Simulation summary

Within r2SCAN meta-GGA, PtAg₁₅ (P6̄m2) is found to have a mass density of 10.96 g cm⁻³, an avg. NN distance rNN of 2.880 angstrom, a cell parameter a of 5.786 angstrom, a cell parameter along the c axis of 9.472 angstrom and a ⟨dNN⟩ (Ag site, 12-fold coordination) of 2.896 angstrom.

Within EAM (force field), A15 Mo3Al (Pm-3n) (-1% uniaxial strain along [111]) is found to have an average volume per atom of 16.4 Å^3/atom.

Within DFT (PBEsol), TiSi₂O₆ (C222) (remark: doubtful) is found to have an electron band mass of 3.16 m₀.

Within HSE06 hybrid DFT, Rb2CsNbO4 (I-4) is found to have a calculated energy band gap of 4.69 eV.

Within HSE06 hybrid DFT, BaSrYNbO₆ (I4̄) is found to have a calculated energy band gap of 4.83 eV.

PdAu₄Ag₃ (I4/mmm) was studied in optB88-vdW, where its density of states within about 0.2 eV of the Fermi energy equals 0.318 states/eV per atom.

C₂₆H₁₂F₂N₂O₄ (P2₁/c) (2 GPa) was studied in HISS, where its calculated energy band gap equals 2.52 eV.

Within rev-vdW-DF2, ordered ZnS₀.₅Se₀.₂₅Te₀.₂₅ (P3m1) (uniaxial strain ∥ [0001]: -2%) is found to have a calculated energy band gap of 0.27 eV.

Within r2SCAN meta-GGA, Ag₂NiAu (P4/mmm) (3 GPa) is found to have an average volume per atom of 15.2 Å^3/atom.

Zr3GeO8 (I-42m) (at 3 GPa) was studied in WC, where its electron band mass equals 1.24 m₀.

Within r2SCAN meta-GGA, Ba₃La₆CoNi₂ (P3̄1m) is found to have a density of states within about 0.4 eV of the Fermi energy of 1.148 states/eV per atom.

BaTi2AlO6 (Cm) (-1% uniaxial strain along [001]) was studied in DFT (PBEsol), where its density of states within about 0.2 eV of the Fermi energy equals 0.305 states/eV per atom, its spin polarization near the Fermi level equals 74.72 %, its largest single-site spin moment (m_max) equals 0.508 Bohr magnetons, its E_strained − E_unstrained equals 1.069 meV per atom and its stress along the uniaxial loading direction (positive for tension) equals -2.916 GPa.

Zr₂BiN (P6₃/mmc) was studied in DFT-LDA, where its density of states within about 0.2 eV of the Fermi energy equals 0.466 states/eV per atom.

TiMo₂Si₃Ge₃ (C2) (uniaxial strain ∥ [010]: +2.4%) was studied in PET-OMAD-S (machine-learned potential), where its E_strained − E_unstrained equals 6.405 meV per atom and its stress along the uniaxial loading direction (positive for tension) equals 5.838 GPa.

NbPt (Pmma) was studied in PET-OMAD-S (machine-learned potential), where its formation enthalpy equals -0.65 eV per atom.

CH₄N₂S (P4̄2₁m) was studied in HSE06+D3, where its calculated energy band gap equals 4.94 eV.